PBE0-D3(BJ)//ωB97X-D3(BJ) gives the gas-phase dissociative ionization e⁻ + Zr(OH)2 → Zr(OH) + OH⁺ + 2 e⁻ (remark: not checked against measurements; a ground state's spin is unsure) a minimum energy thermochemically required for the reaction at 0 K of 18.46 eV. ωB97M-V//ωB97X-D3(BJ) predicts that the gas-phase dissociative electron attachment e⁻ + SiF3(SMe) → SiF3 + SMe⁻ (remark: not checked against measurements) has a minimum energy thermochemically required for the reaction at 0 K of 2.26 eV. r2SCAN-D4//ωB97X-D3(BJ) gives the gas-phase dissociative ionization e⁻ + HfH3(SH) → HfH3⁺ + SH + 2 e⁻ (remark: not checked against measurements) a minimum energy thermochemically required for the reaction at 0 K of 11.74 eV. PBE0-D3(BJ)//ωB97X-D3(BJ) predicts that the gas-phase ion-pair formation e⁻ + Mo(CO)5(PMe3) → Mo(CO)5⁻ + PMe3⁺ + e⁻ (remark: not checked against measurements) has a minimum energy thermochemically required for the reaction at 0 K of 7.64 eV. PBE0-D3(BJ)//ωB97X-D3(BJ) gives the gas-phase dissociative electron attachment e⁻ + RhCl(NH2) → Rh(NH2)⁻ + Cl (remark: not checked against measurements; a ground state's spin is unsure) a minimum energy thermochemically required for the reaction at 0 K of 2.70 eV. PBE0-D3(BJ)//ωB97X-D3(BJ) predicts that the gas-phase dissociative ionization e⁻ + BCl2(NEt2) → BCl(NEt2) + Cl⁺ + 2 e⁻ (remark: not checked against measurements) has a minimum energy thermochemically required for the reaction at 0 K of 18.07 eV. CCSD(T)//ωB97X-D3(BJ) predicts that the gas-phase dissociative ionization e⁻ + SnH2Ph → SnH2⁺ (as loosely held pieces) + Ph + 2 e⁻ (remark: not checked against measurements) has a minimum energy thermochemically required for the reaction at 0 K of 9.94 eV. B2GP-PLYP-D3(BJ)//ωB97X-D3(BJ) gives the gas-phase dissociative electron attachment e⁻ + AlMe3(py) → AlMe2(py)⁻ + CH3 (py: pyridine) (remark: not checked against measurements; a ground state's spin is unsure) a minimum energy thermochemically required for the reaction at 0 K of 2.83 eV.